{"compound": "Zn₃STe₂", "space_group": "Imm2", "method": "MS2", "remark": "doubtful: it includes the strain energy of another functional's geometry", "energy of formation [eV/atom]": -0.51}